* ordered Zr0.5Ti0.5Si [Pmn2_1, No. 31], (100) slab, 5.6 Å thick layer: r2SCAN (remark: doubtful: it includes the strain energy of another functional's geometry) E_surf 1.88 J/m²
* Mg4AlSb [R-3m, No. 166], neutral interstitial Mg, 24-atom supercell, referenced to the pure elements: BLYP ΔEf 0.90 eV